HSE06's gap, shifted by Allen-Heine-Cardona theory (r2SCAN) and a learned potential's expansion (of a structure that only it relaxed) gives wurtzite zinc(II) sulfide (P6_3mc) a band gap at 300 K, with r2SCAN's phonons of 3.20 eV. r2SCAN+rVV10 predicts that tetragonal Li2RbCs2Te2 (I4/mmm) has a volume of 41.8 Å³ per atom. r2SCAN meta-GGA predicts that orthorhombic RhMnGe (Ima2) has a largest atomic moment of 3.93 μB, a size of the spin polarisation at Fermi level of 36 % and a lead of parallel spins over the best other order of 51 meV per magnetic atom. r2SCAN meta-GGA predicts that tetragonal Ga5IrHf (101) (P4/mmm) has a surface energy of 1.07 J/m².